Calculated properties

RPBE//rev-vdW-DF2 gives I transfer to the surface (SiH2I2* → SiH2I* + I*) on the Si-terminated TaSi2(10-12) slab with a preadsorbed Cl layer of 9.2 atoms nm⁻² (1.53 nm² cell) (remark: the layer has a lower arrangement that the search missed; the barrier may be too high, as the path starts above the reactants' lowest state; the surface itself rearranges; counts from the reactant's rearranged layer; the top may be too high, as its layer is in a higher form than the reactant's; may include a further rebuilding of the surface; the layer is metastable; DFT didn't follow the whole path; it binds differently on the clean surface) an energy of the transition state less that on the clean surface, both relative to the gas of 3.99 eV.

rev-vdW-DF2 predicts that scission of surface-bound Ir(CH2CHCH2)3 into surface-bound Ir(CH2CHCH2)2 and CH2CHCH2 on Ir(111) predosed with O to 5.0 atoms/nm² (1.61 nm² cell) (remark: this method missed its lab check on clean surfaces' barriers; DFT didn't follow the whole path; the clean surface's value is doubtful; it binds differently on the clean surface) has an energy of the transition state less that on the clean surface, both relative to the gas of 0.06 eV.

optB88-vdW//rev-vdW-DF2 gives the reaction Si2H6* → SiH3SiH2* + H* on Si-terminated tetragonal WSi2(112) precovered with 12.9 O per nm² (1.24 nm² cell) (remark: the same calculation in rev-vdW-DF2 missed its lab check on clean surfaces' barriers; the surface itself rearranges; may include a further rebuilding of the surface; it binds differently on the clean surface) an energy of the transition state less that on the clean surface, both relative to the gas of 0.74 eV.

RPBE//rev-vdW-DF2 predicts that the reaction MoCp2Cl2* → MoCpCl2* + (Cp)* on Mo(110) precovered with 11.4 H per nm² (1.75 nm² cell) (remark: the clean surface's value is doubtful; the clean surface was searched harder than the layer; DFT didn't follow the whole path; it binds differently on the clean surface) has an energy of the transition state less that on the clean surface, both relative to the gas of 1.87 eV.

optB88-vdW//rev-vdW-DF2 predicts that the reaction Ru(C2H5)Cp(CO)2* → RuCp(CO)2* + C2H5* on Ru(0001) precovered with 5.0 C2H5 per nm² (1.59 nm² cell) (remark: the same calculation in rev-vdW-DF2 missed its lab check on clean surfaces' barriers; the layer rearranges into a higher form than its reference, and a lower one may exist; the search may have missed a lower arrangement of the layer; it binds differently on the clean surface) has an energy of the transition state less that on the clean surface, both relative to the gas of 1.57 eV.

r²SCAN+rVV10//rev-vdW-DF2 gives bond scission in N(CH3)2* yielding CH3NCH2* + H* on Si-terminated Mo3Si(110) after adsorption of an additional 11.8 Si atoms nm⁻² (1.35 nm² cell) (remark: the same calculation in rev-vdW-DF2 missed its lab check on clean surfaces' barriers; the barrier may be too low, as DFT didn't follow the whole path) an energy of the transition state less that on the clean surface, both relative to the gas of 0.32 eV.

RPBE//rev-vdW-DF2 predicts that NbF5* + Si* → NbF4* + SiF* at the Si-terminated (10-12) facet of NbSi2 with 13.7 Si per nm² already preadsorbed (1.53 nm² cell) (remark: the layer has a lower arrangement that the search missed; the surface itself rearranges) has an energy of the transition state less that on the clean surface, both relative to the gas of -0.60 eV.

RPBE//rev-vdW-DF2 predicts that the reaction Ni(EtCp)2* → Ni(cyclo[C(CHCH3)CHCHCHCH])(EtCp)* + H* on Al/Ni-terminated NiAl(110) precovered with 21.9 Ni per nm² (1.64 nm² cell) (remark: the program warned about an electronic state; it binds differently on the clean surface) has an energy of the transition state less that on the clean surface, both relative to the gas of -1.15 eV.

r²SCAN+rVV10//rev-vdW-DF2 gives the reaction ScCp2Cl* → Sc(cyclo[CCHCHCHCH])CpCl* + H* on Al/Sc-terminated Al3Sc(111) precovered with 15.3 Al per nm² (2.03 nm² cell) (remark: the same calculation in rev-vdW-DF2 missed its lab check on clean surfaces' barriers; the surface itself rearranges; it binds differently on the clean surface) an energy of the transition state less that on the clean surface, both relative to the gas of 0.63 eV.

r²SCAN+rVV10//rev-vdW-DF2 predicts that Si3H8* ⟶ SiH3SiH2* + SiH3* on Co/Si-terminated CoSi(100) with a Cp areal density of 1.9 per nm² (1.56 nm² cell) (remark: the same calculation in rev-vdW-DF2 missed its lab check on clean surfaces' barriers; the slab's lower magnetic state isn't used; the clean surface's cell may differ in width) has an energy of the transition state less that on the clean surface, both relative to the gas of 0.40 eV.

rev-vdW-DF2 predicts that the reaction Rh(cod)(Cp)* → Rh(Cp)* + cod* on Rh(211) precovered with 11.2 H per nm² (1.78 nm² cell, cod: 1,5-cyclooctadiene) (remark: this method missed its lab check on clean surfaces' barriers; DFT didn't follow the whole path; the clean surface's value is doubtful) has an energy of the transition state less that on the clean surface, both relative to the gas of 2.11 eV.

rev-vdW-DF2 gives the reaction SiH3CH3* → SiH2CH3* + H* on Si-terminated tetragonal MoSi2(112) precovered with 1.8 C6H6 per nm² (1.65 nm² cell) (remark: this method missed its lab check on clean surfaces' barriers; the clean surface's cell may differ in width) an energy of the transition state less that on the clean surface, both relative to the gas of 0.09 eV.

r²SCAN+rVV10//rev-vdW-DF2 gives the reaction SiH3N(CH3)2* → N(CH3)2* + SiH3* on Si-terminated IrSi(011) (axes b < a < c) precovered with 5.1 F per nm² (1.57 nm² cell) (remark: the same calculation in rev-vdW-DF2 missed its lab check on clean surfaces' barriers; the surface itself rearranges; only an estimate, as no saddle converged; the clean surface's value is doubtful) an energy of the transition state less that on the clean surface, both relative to the gas of 1.12 eV.

RPBE//rev-vdW-DF2 predicts that the reaction Co(acac)3* → Co(CH3C(O)CHC(CH2)O)(acac)2* + H* on Si-terminated CoSi2(111) precovered with 6.1 H per nm² (1.49 nm² cell, acac: acetylacetonate) (remark: it binds differently on the clean surface) has an energy of the transition state less that on the clean surface, both relative to the gas of 0.15 eV.

RPBE//rev-vdW-DF2 gives the reaction SiH3CH3* → CH3* + SiH3* on Si-terminated MnP-type RhSi(011) (axes b < a < c) precovered with 4.4 CH2CHCH2 per nm² (1.58 nm² cell) (remark: the barrier may be too high, as the path starts above the reactants' lowest state; the layer rearranges into a higher form than its reference, and a lower one may exist; it binds differently on the clean surface) an energy of the transition state less that on the clean surface, both relative to the gas of 3.95 eV.

rev-vdW-DF2 predicts that the reaction NiCp(NO)* → Ni(NO)* + (Cp)* on Ni-terminated δ-Ni2Si(100) (axes b < a < c) precovered with 5.7 CH3 per nm² (1.05 nm² cell) (remark: this method missed its lab check on clean surfaces' barriers; the layer rearranges into a higher form than its reference, and a lower one may exist; the clean surface was searched harder than the layer; it binds differently on the clean surface) has an energy of the transition state less that on the clean surface, both relative to the gas of 1.90 eV.